First-principles data

interstitial O in loosely packed, low-density amorphous InGaZnO4 (5.53 g/cm³), peroxide configuration when the defect charge is 0, one O coordinated by Zn (1.96 Å) and In (2.13 Å), the other by three In (2.18, 2.24, 2.33 Å) by DFT-r2SCAN (remark: a learned potential made the glass; not checked against measurements, and a related check on crystals missed; a single hole may be bound too weakly; one site in one model; includes a lasting rearrangement of the glass) → (−1/0) acceptor level below the conduction band 0.34 eV, (−2/−1) double acceptor level below the conduction band 0.94 eV, (−1/0) acceptor level above the valence band 1.06 eV, (−2/−1) double acceptor level above the valence band 0.46 eV
Al5Mo [R-3c] by DFT-r2SCAN (remark: not checked against measurements) → electron-phonon coupling constant λ 0.308, λtr (∥ a) 0.305, λtr along the c axis 0.345, logarithmically averaged phonon energy ħω_log 27.5 meV
MoSi2, (1 1 -1) surface, C11b structure, unreconstructed, vicinal to (110), third lowest-energy edge termination in PBEsol at midway chemical potentials, whose least coordinated atom is Mo with 5 neighbours, with 1 fewer Si atom per period than the crystal and its terraces would have by LDA on rescaled PBEsol geometries (remark: not checked against measurements) → specific surface energy (chemical potentials midway between the pure elements' limits) 3.09 J m⁻²
isolated system of one neutral vanadium atom and one neutral xenon atom, lowest electronic state found, relative to the separated-atom limit by scalar-relativistic LDA (remark: not checked against measurements) → two-body interaction energy at 0.7 Å separation 640.7 eV, two-body interaction energy at 0.8 Å separation 404.7 eV, two-body interaction energy at 0.9 Å separation 266.7 eV, two-body interaction energy at 1 Å separation 177.2 eV, two-body interaction energy at 1.1 Å separation 117.1 eV, two-body interaction energy at 1.2 Å separation 78.63 eV
amorphous indium gallium zinc oxide with an atomic ratio of In:Ga:Zn = 3:1:2, O atom (neighbours Zn at 1.98 Å (which has 4 O), Zn at 1.99 Å (5 O), In at 2.12 Å (6 O), In at 2.26 Å (5 O)), quenched sample no. 6, free of defects by DFT-r2SCAN (remark: not checked against measurements; a learned potential made the glass) → initial-state ΔBE(O 1s) vs. the O mean in the defect-free film 0.08 eV
amorphous indium gallium zinc oxide with an atomic ratio of In:Ga:Zn = 1:1:4, Zn atom (bonded to 3 O and 1 H; to 4 O without the defect; 1.72 Å from the defect) at an O vacancy holding one H (charge -1; as H on metal; the missing O was bonded to 1 In and 2 Zn; nearest metals Zn at 1.9 Å, Zn at 1.9 Å, In at 2.5 Å, Zn at 3.0 Å and Ga at 3.1 Å) by DFT-r2SCAN (remark: not checked against measurements; a learned potential made the glass; metals trap two of the electrons, and in HSE06 such forms are almost never as stable as charge +1; includes a lasting rearrangement of the glass; without the cell's charged background, about 0.2 eV higher per unit of positive charge; with the core hole its sign may differ) → initial-state ΔBE(Zn 1s) vs. the Zn mean in the defect-free film 0.52 eV, initial-state Zn 1s core-level binding energy shift relative to the same atom in the defect-free structure 0.72 eV
Ir [Fm-3m], (11 -1 1) surface, unreconstructed, vicinal to (100) by DFT-PBEsol (remark: not checked against measurements) → E_vac − EF 5.58 eV
all-amorphous HfO2-on-Al2O3 stack, interstitial H (charge -1; 0.1 Å into the amorphous HfO2 from the interface; nearest its centre are H at 0.0 Å, Hf at 1.9 Å and Hf at 1.9 Å) in a stack by PBEsol on HSE06 geometries (remark: atoms' shifts narrowly missed their lab check; one small model of the interface; includes a wider rearrangement of the stack) → defect-induced initial-state O 1s binding-energy shift for one atom 2.4 Å from the defect center (highest value among 4 site types at that distance) -0.02 eV, initial-state O 1s BE with the defect minus that without it, for one atom 2.6 Å from the defect center -0.19 eV, initial-state Al 2p BE with the defect minus that without it, for one atom 2.7 Å from the defect center -0.24 eV, initial-state O 1s BE with the defect minus that without it, for one atom 2.9 Å from the defect center -0.17 eV, initial-state O 1s BE with the defect minus that without it, for one atom 3.1 Å from the defect center -0.11 eV, initial-state Al 2p core-electron binding energy shift (ΔCEBE) induced by the defect on one atom lying 3.2 Å from its centre, the lower in value of 2 classes at that radius -0.16 eV